LAK on r2SCAN geometries run on a-InGaZnO4 at a low density of 5.24 g/cm³, Zn atom (bonded to 4 O at 1.96 to 2.08 Å), defect-free, quenched sample 8 (remark: such values missed their lab check; a learned potential made the glass) finished: ⁶⁷Zn quadrupole coupling constant (C_Q) = 23.9 MHz
r²SCAN run on amorphous 1:3:2 indium-gallium-zinc oxide, Zn atom (bonded to 4 O; 3.60 Å from the defect) (the higher in coupling of 2 such) at an O vacancy (charge +2; the missing O was bonded to 2 In and 1 Zn; nearest metals In at 2.2 Å, In at 2.5 Å, Zn at 2.7 Å, Ga at 3.4 Å and Ga at 3.5 Å) (remark: such values missed their lab check; a learned potential made the glass; includes a lasting rearrangement of the glass) finished: ⁶⁷Zn quadrupole coupling constant (C_Q) = 28.2 MHz, asymmetry η_Q of the quadrupole coupling tensor = 0.84